First-principles data

| Compound | Symmetry | Theory | Remark | Mixing enthalpy with respect to Pmma AuTe2I and Pmma AuP2I [meV atom⁻¹] |
|---|---|---|---|---|
| Au2PTe3I2 | Pm, #6 | DFT (PBEsol) | doubtful: the cell and its end members may not have kept one structure | 15.07 |